DFT results

Calculations on SrNiAuCd (#160) with r2SCAN yield a lowest optical-branch frequency at the BZ center (negative for an imaginary mode) of 70.93 cm^-1.

With CHGNet 0.3.0 (machine-learned potential), we obtain for ordered PbSe₀.₅Te₀.₅ (#166) a lowest optical-branch frequency at the BZ center (negative for an imaginary mode) of 11.42 cm^-1.